Calculated properties

When N on O's site in hexagonal La2O3 (P-3m1) (in its lowest form at each charge) is calculated with DFT (r2SCAN) (remark: the supercell may bias an open shell's anisotropy; not checked against measurements), the strain derivative of the formation energy in charge state 0 under tensile biaxial strain in the (001) plane is -28 meV/% and the slope of defect formation energy vs. axial tensile strain, uniaxial stress in the [100] direction, q = 0 is -5 meV/%.
We ran hybrid DFT (HSE06) on O-site S in ordered Hf0.5Zr0.5O2 (Pc, monoclinic) (chemically ordered alloy, most stable configuration at every charge state) (remark: the supercell may bias an open shell's anisotropy; not checked against measurements) and found that its sensitivity of the defect formation energy to biaxial tensile strain in the (001) plane, charge state -1, electron chemical potential at the VBM is -225 meV/% and its dE_f/dε (uniaxial stress ∥ [100], tensile ε > 0, q = -1, E_F = E_VBM) is -44 meV/%.
When Ga-site Os in InGaZnO4 (P2/m, monoclinic) (cation-ordered structure, lowest-energy configuration for each charge state) is calculated with hybrid DFT (HSE06) (remark: the supercell may bias an open shell's anisotropy; not checked against measurements), the sensitivity of the defect formation energy to biaxial tensile strain in the (001) plane, charge state +3, electron chemical potential at the VBM is 54 meV/% and the dE_f/dε (uniaxial stress ∥ [100], tensile ε > 0, q = +3, E_F = E_VBM) is -14 meV/%.
When Ga-site Tc in monoclinic Ga2O3 (lowest formation energy configuration for each q) is calculated with DFT (r2SCAN) (remark: the supercell may bias an open shell's anisotropy; not checked against measurements), the sensitivity of the defect formation energy to biaxial tensile strain in the (001) plane, charge state +2, electron chemical potential at the VBM is -35 meV/% and the dE_f/dε (uniaxial stress ∥ [100], tensile ε > 0, q = +2, E_F = E_VBM) is 18 meV/%.